When V_O in amorphous In-Ga-Zn-O (In:Ga:Zn = 4:2:3 at. ratio) (168-atom sample no. 4) is calculated with HSE06 (relaxed in HSE06) + transition-state theory with r²SCAN prefactors (remark: a learned potential made the glass; not checked against measurements), the log10 of the defect diffusion coefficient in cm²/s at 100 °C, with the Fermi level at the CBM and trapping at charge 0 is -18.7, the log10 of the defect diffusion coefficient in cm²/s at 200 °C, with the Fermi level at the CBM and trapping at charge 0 is -15.2, the log10 of the defect diffusion coefficient in cm²/s at 300 °C, with the Fermi level at the CBM and trapping at charge 0 is -12.9 and the log10 of the defect diffusion coefficient in cm²/s at 400 °C, with the Fermi level at the CBM and trapping at charge 0 is -11.3. When hydrogen interstitial defect in a-In-Ga-O, In/Ga = 1/2 (mean over samples) is calculated with r²SCAN + transition-state theory (remark: a learned potential made the glass; the activation energy is too high, to judge by measurements), the log10 of the defect diffusion coefficient in cm²/s at 100 °C, with the Fermi level at the CBM and trapping at charge -1 is -19.0, the log10 of the defect diffusion coefficient in cm²/s at 200 °C, with the Fermi level at the CBM and trapping at charge -1 is -15.3, the log10 of the defect diffusion coefficient in cm²/s at 300 °C, with the Fermi level at the CBM and trapping at charge -1 is -12.9 and the log10 of the defect diffusion coefficient in cm²/s at 400 °C, with the Fermi level at the CBM and trapping at charge -1 is -11.2. We ran HSE06 + transition-state theory with r²SCAN prefactors on low-density amorphous InGaZnO4 (4.75 g/cm³) with an O vacancy (168-atom sample no. 1) (remark: a learned potential made the glass; not checked against measurements) and found that its log10 diffusion coefficient (cm²/s) of the defect with charge +2 at T = 100 °C is -22.7, its log10 diffusion coefficient (cm²/s) of the defect with charge +2 at T = 200 °C is -18.2, its log10 diffusion coefficient (cm²/s) of the defect with charge +2 at T = 300 °C is -15.3 and its log10 diffusion coefficient (cm²/s) of the defect with charge +2 at T = 400 °C is -13.2. When O-site vacancy in 1:5 In:Ga amorphous oxide (cation atomic ratio) (180-atom sample no. 3) is calculated with HISS + transition-state theory with r²SCAN prefactors (remark: a learned potential made the glass; not checked against measurements; corrected for the glass's own relaxation), the log10 of the defect diffusion coefficient in cm²/s at 100 °C, with the Fermi level at the CBM and trapping at charge 0 is -34.1, the log10 of the defect diffusion coefficient in cm²/s at 200 °C, with the Fermi level at the CBM and trapping at charge 0 is -27.1, the log10 of the defect diffusion coefficient in cm²/s at 300 °C, with the Fermi level at the CBM and trapping at charge 0 is -22.5 and the log10 of the defect diffusion coefficient in cm²/s at 400 °C, with the Fermi level at the CBM and trapping at charge 0 is -19.2. When an O vacancy in amorphous In-Ga-Zn oxide (In:Ga:Zn = 5:1:6) (162-atom sample no. 2) is calculated with HSE06 + transition-state theory with r²SCAN prefactors (remark: a learned potential made the glass; not checked against measurements; corrected for the glass's own relaxation), the log10 of the defect diffusion coefficient in cm²/s at 300 °C, with the Fermi level at the CBM and trapping at charge 0 is -13.5 and the log10 of the defect diffusion coefficient in cm²/s at 400 °C, with the Fermi level at the CBM and trapping at charge 0 is -11.6. When O-site vacancy in 1:2 Ga:Zn amorphous oxide (cation atomic ratio) (156-atom sample no. 2) is calculated with r²SCAN + transition-state theory (remark: a learned potential made the glass; not checked against measurements; corrected for the glass's own relaxation), the log10 of the defect diffusion coefficient in cm²/s at 100 °C, with the Fermi level at the CBM and trapping at charge 0 is -26.3, the log10 of the defect diffusion coefficient in cm²/s at 200 °C, with the Fermi level at the CBM and trapping at charge 0 is -21.2, the log10 of the defect diffusion coefficient in cm²/s at 300 °C, with the Fermi level at the CBM and trapping at charge 0 is -17.9 and the log10 of the defect diffusion coefficient in cm²/s at 400 °C, with the Fermi level at the CBM and trapping at charge 0 is -15.5. When V_O in amorphous In-Ga-Zn-O (In:Ga:Zn = 2:3:1 at. ratio) (174-atom sample no. 7) is calculated with HISS + transition-state theory with r²SCAN prefactors (remark: a learned potential made the glass; not checked against measurements; a lower path may be missing), the log10 of the defect diffusion coefficient in cm²/s at 100 °C, with the Fermi level at the CBM and trapping at charge 0 is -23.9, the log10 of the defect diffusion coefficient in cm²/s at 200 °C, with the Fermi level at the CBM and trapping at charge 0 is -19.2, the log10 of the defect diffusion coefficient in cm²/s at 300 °C, with the Fermi level at the CBM and trapping at charge 0 is -16.2 and the log10 of the defect diffusion coefficient in cm²/s at 400 °C, with the Fermi level at the CBM and trapping at charge 0 is -14.0. We ran r²SCAN + transition-state theory on O-site vacancy in the amorphous phase of Ga2O3 (180-atom sample no. 2) (remark: a learned potential made the glass; not checked against measurements) and found that its log10 diffusion coefficient (cm²/s) of the defect with charge +2 at T = 100 °C is -26.2, its log10 diffusion coefficient (cm²/s) of the defect with charge +2 at T = 200 °C is -21.0, its log10 diffusion coefficient (cm²/s) of the defect with charge +2 at T = 300 °C is -17.6 and its log10 diffusion coefficient (cm²/s) of the defect with charge +2 at T = 400 °C is -15.3. We ran r²SCAN + transition-state theory on an O vacancy in amorphous In-Ga-Zn oxide (In:Ga:Zn = 4:1:1) (mean over samples) (remark: a learned potential made the glass; not checked against measurements) and found that its log10 diffusion coefficient (cm²/s) of the defect with charge +2 at T = 100 °C is -18.6, its log10 diffusion coefficient (cm²/s) of the defect with charge +2 at T = 200 °C is -15.0, its log10 diffusion coefficient (cm²/s) of the defect with charge +2 at T = 300 °C is -12.6 and its log10 diffusion coefficient (cm²/s) of the defect with charge +2 at T = 400 °C is -11.0. We ran HSE06 (relaxed in HSE06) + transition-state theory with r²SCAN prefactors on interstitial H in amorphous In-Ga-Zn oxide (In:Ga:Zn = 5:1:3) (168-atom sample no. 6) (remark: a learned potential made the glass; the activation energy is too high, to judge by measurements) and found that its log10 diffusion coefficient (cm²/s) of the defect with charge +1 at T = 100 °C is -18.9, its log10 diffusion coefficient (cm²/s) of the defect with charge +1 at T = 200 °C is -15.1, its log10 diffusion coefficient (cm²/s) of the defect with charge +1 at T = 300 °C is -12.6 and its log10 diffusion coefficient (cm²/s) of the defect with charge +1 at T = 400 °C is -10.9. We ran r²SCAN + transition-state theory on hydrogen interstitial defect in a-Ga-Zn-O, Ga/Zn = 1/5 (150-atom sample no. 3) (remark: a learned potential made the glass; the activation energy is too high, to judge by measurements) and found that its log10 of the defect diffusion coefficient in cm²/s at 100 °C, with the Fermi level at the CBM and trapping at charge -1 is -13.4, its log10 of the defect diffusion coefficient in cm²/s at 200 °C, with the Fermi level at the CBM and trapping at charge -1 is -10.9, its log10 of the defect diffusion coefficient in cm²/s at 300 °C, with the Fermi level at the CBM and trapping at charge -1 is -9.4 and its log10 of the defect diffusion coefficient in cm²/s at 400 °C, with the Fermi level at the CBM and trapping at charge -1 is -8.4. We ran HSE06 + transition-state theory with r²SCAN prefactors on hydrogen interstitial defect in amorphous In-Ga-Zn oxide of metal composition In:Ga:Zn = 1:4:1 (174-atom sample no. 4) (remark: a learned potential made the glass; the activation energy is too high, to judge by measurements) and found that its log10 of the defect diffusion coefficient in cm²/s at 100 °C, with the Fermi level at the CBM and trapping at charge -1 is -22.8, its log10 of the defect diffusion coefficient in cm²/s at 200 °C, with the Fermi level at the CBM and trapping at charge -1 is -18.3, its log10 of the defect diffusion coefficient in cm²/s at 300 °C, with the Fermi level at the CBM and trapping at charge -1 is -15.4 and its log10 of the defect diffusion coefficient in cm²/s at 400 °C, with the Fermi level at the CBM and trapping at charge -1 is -13.4. When V_O in amorphous In-Ga-Zn-O (In:Ga:Zn = 2:1:2 at. ratio) (161-atom sample no. 6) is calculated with HSE06 + transition-state theory with r²SCAN prefactors (remark: a learned potential made the glass; not checked against measurements; the highest saddle's energy is only estimated; corrected for the glass's own relaxation), the log10 diffusion coefficient (cm²/s) of the defect with charge +2 at T = 100 °C is -24.0, the log10 diffusion coefficient (cm²/s) of the defect with charge +2 at T = 200 °C is -19.3, the log10 diffusion coefficient (cm²/s) of the defect with charge +2 at T = 300 °C is -16.3 and the log10 diffusion coefficient (cm²/s) of the defect with charge +2 at T = 400 °C is -14.2. When an O vacancy in amorphous Ga-Zn oxide (Ga:Zn = 1:1) (162-atom sample no. 6) is calculated with DD-PBE0 + transition-state theory with r²SCAN prefactors (remark: a learned potential made the glass; not checked against measurements), the log10 diffusion coefficient (cm²/s) of the defect with charge +2 at T = 100 °C is -24.0, the log10 diffusion coefficient (cm²/s) of the defect with charge +2 at T = 200 °C is -19.4, the log10 diffusion coefficient (cm²/s) of the defect with charge +2 at T = 300 °C is -16.5 and the log10 diffusion coefficient (cm²/s) of the defect with charge +2 at T = 400 °C is -14.4. We ran HSE06 + transition-state theory with r²SCAN prefactors on V_O in amorphous In-Ga-Zn-O (In:Ga:Zn = 3:1:1 at. ratio) (168-atom sample no. 6) (remark: a learned potential made the glass; not checked against measurements) and found that its log10 diffusion coefficient (cm²/s) of the defect with charge +2 at T = 100 °C is -23.4, its log10 diffusion coefficient (cm²/s) of the defect with charge +2 at T = 200 °C is -18.2, its log10 diffusion coefficient (cm²/s) of the defect with charge +2 at T = 300 °C is -14.9 and its log10 diffusion coefficient (cm²/s) of the defect with charge +2 at T = 400 °C is -12.7. We ran HISS + transition-state theory with r²SCAN prefactors on O-site vacancy in 1:1 In:Zn amorphous oxide (cation atomic ratio) (mean over samples) (remark: a learned potential made the glass; not checked against measurements) and found that its log10 of the defect diffusion coefficient in cm²/s at 100 °C, with the Fermi level at the CBM and trapping at charge 0 is -20.8, its log10 of the defect diffusion coefficient in cm²/s at 200 °C, with the Fermi level at the CBM and trapping at charge 0 is -16.7, its log10 of the defect diffusion coefficient in cm²/s at 300 °C, with the Fermi level at the CBM and trapping at charge 0 is -14.1 and its log10 of the defect diffusion coefficient in cm²/s at 400 °C, with the Fermi level at the CBM and trapping at charge 0 is -12.3. We ran r²SCAN + transition-state theory on an O vacancy in amorphous In-Ga oxide (In:Ga = 1:1) (180-atom sample no. 5) (remark: a learned potential made the glass; not checked against measurements) and found that its log10 of the defect diffusion coefficient in cm²/s at 100 °C, with the Fermi level at the CBM and trapping at charge 0 is -16.4, its log10 of the defect diffusion coefficient in cm²/s at 200 °C, with the Fermi level at the CBM and trapping at charge 0 is -13.4, its log10 of the defect diffusion coefficient in cm²/s at 300 °C, with the Fermi level at the CBM and trapping at charge 0 is -11.4 and its log10 of the defect diffusion coefficient in cm²/s at 400 °C, with the Fermi level at the CBM and trapping at charge 0 is -10.1. When O-site vacancy in 2:1 In:Zn amorphous oxide (cation atomic ratio) (168-atom sample no. 4) is calculated with HSE06 (relaxed in HSE06) + transition-state theory with r²SCAN prefactors (remark: a learned potential made the glass; not checked against measurements), the log10 diffusion coefficient (cm²/s) of the defect with charge +2 at T = 100 °C is -16.6, the log10 diffusion coefficient (cm²/s) of the defect with charge +2 at T = 200 °C is -13.3, the log10 diffusion coefficient (cm²/s) of the defect with charge +2 at T = 300 °C is -11.1 and the log10 diffusion coefficient (cm²/s) of the defect with charge +2 at T = 400 °C is -9.6. We ran r²SCAN + transition-state theory on O-site vacancy in 2:1 In:Ga amorphous oxide (cation atomic ratio) (mean over samples) (remark: a learned potential made the glass; not checked against measurements) and found that its log10 diffusion coefficient (cm²/s) of the defect with charge +2 at T = 100 °C is -18.1, its log10 diffusion coefficient (cm²/s) of the defect with charge +2 at T = 200 °C is -14.5, its log10 diffusion coefficient (cm²/s) of the defect with charge +2 at T = 300 °C is -12.2 and its log10 diffusion coefficient (cm²/s) of the defect with charge +2 at T = 400 °C is -10.6. When hydrogen interstitial defect in a-Ga-Zn-O, Ga/Zn = 2/1 (168-atom sample no. 7) is calculated with r²SCAN + transition-state theory (remark: a learned potential made the glass; the activation energy is too high, to judge by measurements), the log10 of the defect diffusion coefficient in cm²/s at 100 °C, with the Fermi level at the CBM and trapping at charge -1 is -16.6, the log10 of the defect diffusion coefficient in cm²/s at 200 °C, with the Fermi level at the CBM and trapping at charge -1 is -13.5, the log10 of the defect diffusion coefficient in cm²/s at 300 °C, with the Fermi level at the CBM and trapping at charge -1 is -11.4 and the log10 of the defect diffusion coefficient in cm²/s at 400 °C, with the Fermi level at the CBM and trapping at charge -1 is -9.9. We ran DD-PBE0 + transition-state theory with r²SCAN prefactors on hydrogen interstitial defect in amorphous In-Ga-Zn oxide of metal composition In:Ga:Zn = 1:1:2 (162-atom sample no. 2) (remark: a learned potential made the glass; the activation energy is too high, to judge by measurements) and found that its log10 diffusion coefficient (cm²/s) of the defect with charge +1 at T = 100 °C is -16.9, its log10 diffusion coefficient (cm²/s) of the defect with charge +1 at T = 200 °C is -13.9, its log10 diffusion coefficient (cm²/s) of the defect with charge +1 at T = 300 °C is -11.9 and its log10 diffusion coefficient (cm²/s) of the defect with charge +1 at T = 400 °C is -10.6. We ran HISS + transition-state theory with r²SCAN prefactors on interstitial H in amorphous In-Ga-Zn oxide (In:Ga:Zn = 1:3:6) (154-atom sample no. 4) (remark: a learned potential made the glass; the activation energy is too high, to judge by measurements) and found that its log10 of the defect diffusion coefficient in cm²/s at 100 °C, with the Fermi level at the CBM and trapping at charge -1 is -29.8, its log10 of the defect diffusion coefficient in cm²/s at 200 °C, with the Fermi level at the CBM and trapping at charge -1 is -23.5, its log10 of the defect diffusion coefficient in cm²/s at 300 °C, with the Fermi level at the CBM and trapping at charge -1 is -19.4 and its log10 of the defect diffusion coefficient in cm²/s at 400 °C, with the Fermi level at the CBM and trapping at charge -1 is -16.6. We ran r²SCAN + transition-state theory on interstitial H in amorphous In-Ga-Zn oxide (In:Ga:Zn = 1:1:4) (mean over samples) (remark: a learned potential made the glass; the activation energy is too high, to judge by measurements) and found that its log10 diffusion coefficient (cm²/s) of the defect with charge +1 at T = 100 °C is -16.2, its log10 diffusion coefficient (cm²/s) of the defect with charge +1 at T = 200 °C is -13.1, its log10 diffusion coefficient (cm²/s) of the defect with charge +1 at T = 300 °C is -11.1 and its log10 diffusion coefficient (cm²/s) of the defect with charge +1 at T = 400 °C is -9.6. We ran HISS + transition-state theory with r²SCAN prefactors on hydrogen interstitial defect in amorphous In-Ga-Zn oxide of metal composition In:Ga:Zn = 2:2:1 (168-atom sample no. 6) (remark: a learned potential made the glass; the activation energy is too high, to judge by measurements; corrected for the glass's own relaxation) and found that its log10 diffusion coefficient (cm²/s) of the defect with charge +1 at T = 100 °C is -18.0, its log10 diffusion coefficient (cm²/s) of the defect with charge +1 at T = 200 °C is -14.6, its log10 diffusion coefficient (cm²/s) of the defect with charge +1 at T = 300 °C is -12.4 and its log10 diffusion coefficient (cm²/s) of the defect with charge +1 at T = 400 °C is -10.8. When V_O in amorphous In-Ga-Zn-O (In:Ga:Zn = 3:2:1 at. ratio) (174-atom sample no. 6) is calculated with HSE06 (relaxed in HSE06) + transition-state theory with r²SCAN prefactors (remark: a learned potential made the glass; not checked against measurements), the log10 diffusion coefficient (cm²/s) of the defect with charge +2 at T = 100 °C is -19.2, the log10 diffusion coefficient (cm²/s) of the defect with charge +2 at T = 200 °C is -15.0, the log10 diffusion coefficient (cm²/s) of the defect with charge +2 at T = 300 °C is -12.2 and the log10 diffusion coefficient (cm²/s) of the defect with charge +2 at T = 400 °C is -10.3. We ran DD-PBE0 + transition-state theory with r²SCAN prefactors on hydrogen interstitial defect in amorphous In-Ga-Zn oxide of metal composition In:Ga:Zn = 3:1:2 (168-atom sample no. 2) (remark: a learned potential made the glass; the activation energy is too high, to judge by measurements; the highest saddle's energy is only estimated) and found that its log10 diffusion coefficient (cm²/s) of the defect with charge +1 at T = 100 °C is -22.0, its log10 diffusion coefficient (cm²/s) of the defect with charge +1 at T = 200 °C is -17.6, its log10 diffusion coefficient (cm²/s) of the defect with charge +1 at T = 300 °C is -14.7 and its log10 diffusion coefficient (cm²/s) of the defect with charge +1 at T = 400 °C is -12.7. We ran r²SCAN + transition-state theory on O-site vacancy in 3:1 In:Ga amorphous oxide (cation atomic ratio) (180-atom sample no. 8) (remark: a learned potential made the glass; not checked against measurements; corrected for the glass's own relaxation) and found that its log10 diffusion coefficient (cm²/s) of the defect with charge +2 at T = 100 °C is -18.5, its log10 diffusion coefficient (cm²/s) of the defect with charge +2 at T = 200 °C is -14.7, its log10 diffusion coefficient (cm²/s) of the defect with charge +2 at T = 300 °C is -12.2 and its log10 diffusion coefficient (cm²/s) of the defect with charge +2 at T = 400 °C is -10.4. We ran r²SCAN + transition-state theory on an O vacancy in amorphous In-Zn oxide (In:Zn = 1:3) (153-atom sample no. 3) (remark: a learned potential made the glass; not checked against measurements) and found that its log10 diffusion coefficient (cm²/s) of the defect with charge +2 at T = 100 °C is -21.9, its log10 diffusion coefficient (cm²/s) of the defect with charge +2 at T = 200 °C is -17.5, its log10 diffusion coefficient (cm²/s) of the defect with charge +2 at T = 300 °C is -14.7 and its log10 diffusion coefficient (cm²/s) of the defect with charge +2 at T = 400 °C is -12.6. When hydrogen interstitial defect in a-In-Zn-O, In/Zn = 1/5 (150-atom sample no. 5) is calculated with HSE06 (relaxed in HSE06) + transition-state theory with r²SCAN prefactors (remark: a learned potential made the glass; the activation energy is too high, to judge by measurements), the log10 diffusion coefficient (cm²/s) of the defect with charge +1 at T = 100 °C is -17.1, the log10 diffusion coefficient (cm²/s) of the defect with charge +1 at T = 200 °C is -13.6, the log10 diffusion coefficient (cm²/s) of the defect with charge +1 at T = 300 °C is -11.3 and the log10 diffusion coefficient (cm²/s) of the defect with charge +1 at T = 400 °C is -9.7. When hydrogen interstitial defect in amorphous In-Ga-Zn oxide of metal composition In:Ga:Zn = 1:2:1 (171-atom sample no. 6) is calculated with HSE06 + transition-state theory with r²SCAN prefactors (remark: a learned potential made the glass; the activation energy is too high, to judge by measurements), the log10 of the defect diffusion coefficient in cm²/s at 300 °C, with the Fermi level at the CBM and trapping at charge -1 is -12.3 and the log10 of the defect diffusion coefficient in cm²/s at 400 °C, with the Fermi level at the CBM and trapping at charge -1 is -10.7. When hydrogen interstitial defect in amorphous In-Ga-Zn oxide of metal composition In:Ga:Zn = 1:3:2 (168-atom sample no. 8) is calculated with r²SCAN + transition-state theory (remark: a learned potential made the glass; the activation energy is too high, to judge by measurements), the log10 diffusion coefficient (cm²/s) of the defect with charge +1 at T = 100 °C is -17.0, the log10 diffusion coefficient (cm²/s) of the defect with charge +1 at T = 200 °C is -13.7, the log10 diffusion coefficient (cm²/s) of the defect with charge +1 at T = 300 °C is -11.6 and the log10 diffusion coefficient (cm²/s) of the defect with charge +1 at T = 400 °C is -10.1. When hydrogen interstitial defect in a-In-Zn-O, In/Zn = 1/2 (156-atom sample no. 2) is calculated with HSE06 (relaxed in HSE06) + transition-state theory with r²SCAN prefactors (remark: a learned potential made the glass; the activation energy is too high, to judge by measurements; corrected for the glass's own relaxation), the log10 diffusion coefficient (cm²/s) of the defect with charge +1 at T = 100 °C is -19.2, the log10 diffusion coefficient (cm²/s) of the defect with charge +1 at T = 200 °C is -15.4, the log10 diffusion coefficient (cm²/s) of the defect with charge +1 at T = 300 °C is -13.0 and the log10 diffusion coefficient (cm²/s) of the defect with charge +1 at T = 400 °C is -11.3.